6R-TaS2 (R3m): calculated and measured properties

Lattice constant a. Calculations give 3.342 Å with r2SCAN+D3(BJ), 3.343 Å with r2SCAN+rVV10, 3.382 Å with rVV10, 3.315 Å with PBE+D3(BJ) and 3.335 Å with rev-vdW-DF2. Experiment gives 3.335 Å (6R).

Lattice constant c. Calculations give 35.76 Å with r2SCAN+D3(BJ), 35.54 Å with rev-vdW-DF2, 34.84 Å with PBE+D3(BJ), 35.98 Å with r2SCAN+rVV10 and 35.98 Å with rVV10. In the lab it is 35.85 Å (hR6, hexagonal cell).